First-principles data

BaScSi (P4/nmm, tetragonal) by DFT-PBEsol => average DOS within approximately ±0.4 eV of the Fermi level 0.802 states/eV per atom
(1 1 0) Fr₂TeS₂ surface (Cmc2₁, orthorhombic), 12.8 Å thick by DFT-r2SCAN => surface energy γ 0.17 J/m^2
Y5RuCu4 (P4/mmm), (110) surface, 9.6 Å film by DFT-r2SCAN => surface energy γ 1.24 J/m^2
NaYO₂ (C2/c, monoclinic), neutral sodium antisite on the yttrium site (Na(Y)) (site 2 of 2), supercell size: 32 atoms by DFT (LDA) => theoretical widest DOS gap near the Fermi level E_F 4.258 eV, theoretical HOMO-LUMO gap 0.000 eV
Pt₄Cu (I4/m, tetragonal) by DFT-r2SCAN => volume per atom 14.6 Å^3/atom
Nb₅MoN₆ (P3̄1m, trigonal) by DFT-r2SCAN => average DOS within approximately ±0.4 eV of the Fermi level 0.340 states/eV per atom, mixing enthalpy with respect to P63/mmc MoN and P63/mmc NbN -12.98 meV per atom
PtAgBi2 (P-3m1), (10-10) surface, 3.8 Å film by mBEEF => average DOS within approximately ±0.2 eV of the Fermi level 0.257 states/eV per atom
HfZrS2Te2 (C2/m) by r²SCAN+D3(BJ) => volume per atom 26.3 Å^3/atom
CrTi₂NbN₄ (R3m, rhombohedral), neutral missing nitrogen atom (v(N)) (next to 6 Ti), supercell size: 32 atoms by DFT-PBEsol => average DOS within approximately ±0.4 eV of the Fermi level 0.439 states/eV per atom, spin polarisation near the Fermi level 5.01 %, maximum site-projected spin moment 1.977 μ_B
(112̄0) BaCuZn₂ surface (R3̄m, rhombohedral), 4.3 Å thick by SOGGA => average DOS within approximately ±0.2 eV of the Fermi level 0.742 states/eV per atom
Y₂IrNiAl (Imm2, orthorhombic), neutral missing yttrium atom (v(Y)), relative to the pure elements, supercell of 30 atoms by DFT-PBEsol => E_form 3.05 eV
Hf3ZrS5Te3 (Pm), neutral S vacancy (site 3 of 5), 24-atom cell by rVV10 (remark: doubtful: the moment doesn't fit the electron count, so bands are partly filled on this k-mesh) => M_tot per cell 1.194 μ_B, maximum site-projected spin moment 0.135 μ_B
ZrTiN (Pmmn, orthorhombic) by MACE-MPA-0 (machine-learned potential) => ΔE_f -1.25 eV atom⁻¹
La3CuSiS7 (P63), In substituting for Si, 1 in 4 by r²SCAN+D3(BJ)-ATM => substitution energy 1.82 eV
(112̄0) CoPtNi₃ surface (R3m, rhombohedral), 3.9 Å thick by DFT (LDA) => E_vac − E_F 4.65 eV
(0 0 1) HfPd₂Au₆ surface (C2/m, monoclinic), 12.3 Å thick by r²SCAN+SOC => E_vac − E_F 4.81 eV
Li₂PdBr₆ (P3̄1m, trigonal), 2D sheet, 1 ML by vdW-DF2 => conduction band minimum below the vacuum level 6.44 eV
NiAs-type SnCu by SOGGA => average DOS within approximately ±0.4 eV of the Fermi level 0.319 states/eV per atom
AgAlO2 (Pna21), Y substituting for Ag, 1 in 8 by DFT-HSE06 => theoretical widest DOS gap near the Fermi level E_F 1.537 eV, theoretical HOMO-LUMO gap 1.170 eV [experimental value: undoped AgAlO2 (orthorhombic β, Pna21): band gap = 2.95 eV]
Ge₂SbS₃ (P2₁/m, monoclinic), 2D sheet, N = 2 layers by r²SCAN+rVV10 => E_vac − E_F 5.23 eV
(1 0 0) MnCo₄Ni₈ surface (C2/m, monoclinic), 3.9 Å thick by DFT-r2SCAN => surface energy γ 2.67 J/m^2
LaIrSn3 (I4mm), (100) surface, 11.9 Å film by optB88-vdW (remark: doubtful: it includes the strain energy of another functional's geometry) => surface energy γ 0.70 J/m^2
Ta2MoN3 (Pmc21), (110) surface, 8.2 Å film by WC => E_vac − E_F 3.55 eV
(1 1 0) LaZnAl surface (C2/m, monoclinic), 15.8 Å thick by DFT-HSE06 => theoretical E_gap 0.00 eV
Pt₃Cu, (110)-oriented film, film thickness ~10 Å, {100}-oriented with respect to the parent cubic axes, Ti in place of the outermost Pt by DFT-PBEsol => mean nearest-neighbour distance 2.564 angstrom, vertical distance between the top and bottom atoms 7.802 angstrom, separation between a replacement atom and the closest atom in the rest of the thin film 2.551 angstrom
MgAg₆Al (P4/mmm, tetragonal) by HSEsol => average DOS within approximately ±0.4 eV of the Fermi level 0.243 states/eV per atom
Y₂Si₂O₇ (P4₃2₁2, tetragonal) by DFT-PBEsol => ΔE_f -3.30 eV atom⁻¹
L12 NbRu₃ (Pm3̄m, cubic), arsenic at the niobium position (As(Nb)), 1 in every 8 substituted by optB88-vdW => average DOS within approximately ±0.4 eV of the Fermi level 1.082 states/eV per atom
(1 0 0) Pd₅Ag₇ surface (C2/m, monoclinic), 12.9 Å thick by WC => average DOS within approximately ±0.2 eV of the Fermi level 0.423 states/eV per atom
Na₂NiVF₇ (Imma, orthorhombic), neutral vanadium antisite on the nickel site, supercell size: 44 atoms by DFT-r2SCAN (remark: not the ground state; doubtful: two programs disagree under PBEsol) => M_tot per cell 17 μ_B
(101̄0) Ru₃CuAl₂ surface (P3̄m1, trigonal), 10.9 Å thick by DFT-HSE06 => average DOS within approximately ±0.2 eV of the Fermi level 0.539 states/eV per atom
KNaCdPbS4 (C2) by MS2 => theoretical E_gap 1.71 eV